| formula | case | method | remark | incremental reaction energy per molecule from 0 to 0.6 molecules per nm² [eV] |
|---|---|---|---|---|
| bare Ru(0001) surface | inhibitor layer of benzenethiol (bound by PhSH → C6H5S* + ½ H2), 1.57 nm² surface unit cell | optB88-vdW//r2SCAN+rVV10 | r2SCAN+rVV10 missed its lab check on layers' densities and losses | -3.81 |